Simulation summary

Zn₂CaSr₂ (space group P4/mbm, #127)
functional: DFT (r2SCAN)
mean interband ε2 from 800 to 2500 nm: 35

AlCuTi₄C₂ (space group P6̄m2, #187)
functional: DFT (r2SCAN)
mean interband ε2 from 800 to 2500 nm: 31

Y3Ir2PdIn2Sn (space group Amm2)
functional: DFT (r2SCAN)
mean interband ε2 from 800 to 2500 nm: 28

InYLa₂O (space group P4/mmm, #123)
functional: r²SCAN+rVV10
mean interband ε2 from 800 to 2500 nm: 26

Ti₅Si₂Te (space group I4/mcm, #140)
functional: DFT (r2SCAN)
mean interband ε2 from 800 to 2500 nm: 34

MoHfP (space group P6̄2m, #189)
functional: DFT (r2SCAN)
mean interband ε2 from 800 to 2500 nm: 20

NbSi (space group Cmcm, #63)
functional: DFT (r2SCAN)
mean interband ε2 from 800 to 2500 nm: 25

RhZr₂As (space group Amm2, #38)
functional: DFT (r2SCAN)
mean interband ε2 from 800 to 2500 nm: 33